Compound & Symmetry & Theory & Volume per atom [Å^3/atom] \\
\hline
InSbO$_3$ & R3m, rhombohedral & MACE-MPA-0 (machine-learned potential) & 17 \\